{"compound": "(110) monoclinic Bi₂Ge₂O₇ surface", "space_group": "C2/m", "system": "5.7 Å film", "method": "HSE12", "theoretical Eg (direct) [eV]": 4.482}
{"compound": "tetragonal PbGe₃Te₁₂", "space_group": "I4/mmm", "method": "DFT (PBEsol)", "remark": "doubtful: the cell and its end members may not have kept one structure", "energy of mixing ΔE_mix (reference states: PbTe₃ and GeTe₃, both in space group P4/mmm) [meV/atom]": -0.911}
{"compound": "monoclinic BiTeSe₄", "space_group": "P2/m", "method": "rVV10", "bulk modulus B [GPa]": 37}
{"compound": "orthorhombic Ta-W-Mo compound Ta₂W₅Mo", "space_group": "Pbam", "system": "V_W× defect (site 1 of 3), 32-atom cell, from the pure elements", "method": "HSE06 hybrid DFT", "remark": "doubtful: it includes the strain energy of another functional's geometry", "E_f [eV]": 4.40}
{"compound": "CaYRh4Sn2", "space_group": "P-6m2", "method": "DFT (PBEsol)", "remark": "without LO-TO splitting", "highest Γ-point phonon frequency [cm⁻¹]": 210}
{"compound": "triclinic nickel tantalum fluoride (NiTa₂F₁₂)", "space_group": "P1̄", "system": "nanosheet, 1 layer", "method": "HSE06 hybrid DFT", "VBM depth below vacuum [eV]": 10.31}
{"compound": "CaY2Au3", "space_group": "P4/mmm", "system": "Ni substituting for Au (14-fold site), 1 in 12", "method": "r2SCAN+rVV10", "energy of substitution [eV]": 1.42}
{"compound": "PbSnO3", "space_group": "C2/m", "system": "(100) surface, 6.3 Å film", "method": "DFT-LDA", "electron affinity [eV]": 4.44}
{"compound": "(101) tetragonal Ti-Cr compound Ti₂Cr surface", "space_group": "I4/mmm", "system": "5.8 Å film", "method": "DFT-LDA", "work function Φ [eV]": 3.35}
{"compound": "CoPdNi2", "space_group": "I-4m2", "system": "(100) surface, 5.4 Å film", "method": "HSE06 hybrid DFT", "theoretical band gap [eV]": 0.00}
{"compound": "orthorhombic Fe₄Si₇Ge", "space_group": "Imm2", "method": "DFT (PBEsol)", "average volume per atom [Å3/atom]": 14.6}
{"compound": "hexagonal platinum telluride (Pt₂Te)", "space_group": "P6₃/mmc", "system": "(0001) slab, 8.7 Å film", "method": "r2SCAN meta-GGA", "surface energy per unit area [J/m²]": 1.99}